Relaxed structures from a DFT study of Cl2 adsorbed on fluorinated anatase TiO2(101), with 5.2 terminal F and 5.2 bridging F per nm²

They can include metastable forms and reference structures, such as a clean host or a free molecule. Learned potentials proposed many of the starting structures, and made any amorphous part.

A slab (Cl2F24O84Ti48), relaxed in r2SCAN+rVV10 with the first 42 atoms held:
158
Lattice="11.3252 0 0 0 10.2475 0 0 0 32" pbc="T T F"
F 3.767 3.546 5.002
F 7.538 3.544 5.002
F 11.314 3.545 5
F 1.879 8.669 5.002
F 5.65 8.667 5.001
F 9.429 8.669 5.001
F 3.764 1.224 6.089
F 7.542 1.224 6.09
F 11.317 1.224 6.089
F 1.877 6.347 6.089
F 5.652 6.347 6.089
F 9.429 6.348 6.089
Ti 3.766 3.128 6.697
Ti 7.542 3.128 6.697
Ti 11.317 3.127 6.695
Ti 1.878 8.25 6.697
Ti 5.652 8.25 6.696
Ti 9.428 8.251 6.696
O 1.878 3.411 6.979
O 5.653 3.412 6.982
O 9.428 3.411 6.98
O 3.765 8.535 6.982
O 7.541 8.535 6.98
O 11.316 8.536 6.98
O 3.765 4.921 7.495
O 7.541 4.921 7.494
O 11.316 4.92 7.494
O 1.878 10.044 7.495
O 5.653 10.044 7.493
O 9.428 10.045 7.494
Ti 3.766 0.142 7.724
Ti 7.541 0.141 7.724
Ti 11.317 0.142 7.724
Ti 1.879 5.265 7.725
Ti 5.654 5.265 7.725
Ti 9.43 5.266 7.725
O 3.767 1.957 8.402
O 7.542 1.957 8.403
O 11.316 1.958 8.403
O 1.879 7.081 8.402
O 5.655 7.081 8.403
O 9.43 7.081 8.403
O 1.878 4.925 9.567
O 5.653 4.925 9.568
O 9.429 4.925 9.567
O 3.766 10.049 9.568
O 7.54 10.048 9.568
O 11.316 10.049 9.567
Ti 3.766 1.676 10.265
Ti 7.541 1.676 10.264
Ti 11.316 1.676 10.264
Ti 1.879 6.8 10.265
Ti 5.654 6.8 10.265
Ti 9.429 6.8 10.265
O 1.879 2.019 10.468
O 5.654 2.019 10.469
O 9.429 2.019 10.469
O 3.766 7.144 10.467
O 7.542 7.143 10.468
O 11.317 7.144 10.468
O 3.766 3.509 11.024
O 7.541 3.509 11.024
O 11.316 3.509 11.024
O 1.879 8.633 11.026
O 5.654 8.633 11.026
O 9.429 8.633 11.025
Ti 1.879 3.854 11.221
Ti 5.654 3.854 11.221
Ti 9.429 3.854 11.221
Ti 3.767 8.979 11.222
Ti 7.542 8.979 11.222
Ti 11.316 8.979 11.222
O 3.766 0.588 11.907
O 7.541 0.589 11.907
O 11.317 0.589 11.907
O 1.879 5.713 11.906
O 5.653 5.713 11.906
O 9.429 5.713 11.906
O 1.878 3.556 13.093
O 5.654 3.556 13.094
O 9.429 3.555 13.094
O 3.766 8.678 13.096
O 7.542 8.679 13.095
O 11.316 8.679 13.095
Ti 3.766 0.285 13.775
Ti 7.541 0.286 13.775
Ti 11.316 0.286 13.775
Ti 1.879 5.411 13.774
Ti 5.654 5.411 13.774
Ti 9.429 5.411 13.774
O 1.879 0.633 13.978
O 5.654 0.633 13.977
O 9.429 0.634 13.977
O 3.766 5.759 13.977
O 7.541 5.759 13.976
O 11.317 5.759 13.976
O 3.766 2.122 14.532
O 7.541 2.122 14.537
O 11.317 2.122 14.537
O 1.879 7.245 14.539
O 5.654 7.245 14.54
O 9.429 7.245 14.539
Ti 1.879 2.458 14.747
Ti 5.653 2.458 14.747
Ti 9.429 2.46 14.747
Ti 3.766 7.584 14.749
Ti 7.541 7.583 14.75
Ti 11.316 7.583 14.75
O 1.879 4.346 15.428
O 5.653 4.346 15.428
O 9.429 4.347 15.428
O 3.766 9.47 15.434
O 7.541 9.47 15.431
O 11.317 9.47 15.431
O 1.886 2.189 16.607
O 5.647 2.189 16.607
O 9.429 2.192 16.608
O 3.766 7.313 16.612
O 7.541 7.314 16.61
O 11.317 7.314 16.61
Ti 1.877 4.032 17.258
Ti 5.655 4.032 17.259
Ti 9.429 4.035 17.259
Ti 3.766 9.156 17.265
Ti 7.541 9.159 17.262
Ti 11.317 9.159 17.262
O 3.766 4.359 17.518
O 7.542 4.37 17.505
O 11.315 4.37 17.505
O 1.88 9.489 17.517
O 5.653 9.489 17.517
O 9.429 9.488 17.513
O 3.766 0.755 18.043
O 7.542 0.755 18.027
O 11.316 0.755 18.027
O 1.881 5.877 18.03
O 5.652 5.877 18.03
O 9.429 5.879 18.035
Ti 1.878 1.036 18.333
Ti 5.654 1.036 18.332
Ti 9.429 1.035 18.325
Ti 3.766 6.155 18.323
Ti 7.541 6.159 18.326
Ti 11.316 6.159 18.326
F 1.848 2.939 18.902
F 5.684 2.939 18.902
F 9.429 2.94 18.905
F 3.766 8.055 18.912
F 7.541 8.062 18.909
F 11.316 8.062 18.909
F 1.866 0.611 20.024
F 5.667 0.611 20.024
F 9.429 0.614 20.019
F 3.766 5.717 20.021
F 7.534 5.732 20.019
F 11.323 5.732 20.019
Cl 3.768 3.214 21.546
Cl 3.766 1.532 22.615
